Calculated properties

Compound; Space group; System; Method; Result
MgTiSiO₅; P1, No. 1; Cu-on-Mg substitution (site 2 of 2), 1 out of 4; LC-ωPBE; "calculated HOMO-LUMO gap 9.151 eV; total magnetization of the cell 1 μB; largest single-site spin moment (m_max) 0.753 μB"
Cs₃PS₃; R3m, No. 160; neutral S-site vacancy, calculated in a cell of 28 atoms; HSE06 hybrid DFT; "average outward displacement of the defect's nearest neighbors -0.197 Å; max. displacement of host atoms 0.288 Å"
Cu₂GeS₂Se; Imm2, No. 44; Zn-on-Cu substitution, 1 out of 10; MACE-MPA-0 (machine-learned potential); substitutional energy -0.54 eV
AgBiSF₂; Cmcm, No. 63; (1 0 0)-oriented surface, film thickness 7.6 Å; HSE03; VBM depth below vacuum 6.80 eV
RbNaMgO₂; C2/c, No. 15; (0 0 1)-oriented surface, film thickness 6.9 Å; HSE06 hybrid DFT; surface energy σ 0.73 J m-2
Au₃Bi₅Sb; P31m, No. 157; (101̄0)-oriented surface, film thickness 5.9 Å; DFT (PBEsol); vacuum work function 4.08 eV
Ti₄CrGa₃; I4/mmm, No. 139; vanadium-on-Ti substitution, 1 out of 16; DFT (PBEsol); substitutional energy 0.68 eV
Sc₂CrF₈; C2/m, No. 12; (1 1 0)-oriented surface, film thickness 5.1 Å; r2SCAN meta-GGA; electron affinity 3.98 eV